Formula	Symmetry	Functional	CBM effective mass [m_e]
AuAgCaSiTe₃Se	P1	HSE06	0.46